Computed values

* monoclinic hafnium dioxide (space group P2₁/c), point defect Fe(Hf), lowest formation energy configuration for each q: DD-r²SCAN (remark: the supercell may bias an open shell's anisotropy; not checked against measurements) lowest principal value of the defect elastic dipole, q = -2, Fermi energy at the valence-band maximum (expansion positive) -0.4 eV, intermediate principal double-force moment of the defect (elastic dipole, positive = expansive), charge -2, Fermi level at the top of the valence band 2.1 eV, P1 in the -2 charge state for EF = Ev (elastic dipole principal values ordered P1 ≥ P2 ≥ P3, positive for dilatation of the crystal) 10.1 eV
* InP (F-43m) with Te on 3.7% of the P sites (7.3×10²⁰ cm⁻³), periodic array of neutral dopants, at the undoped r2SCAN+rVV10 lattice, no spin-orbit coupling: TASK on r²SCAN geometries (remark: the same calculation in HSE06 missed its lab check; the sampled k-points may miss some valleys) Fermi energy EF above the valence-band maximum (VBM) 2.551 eV, shift of the absorption edge to higher energy 0.817 eV, optical effective mass of electrons m*_opt 0.287 m0, ħω_p 1.87 eV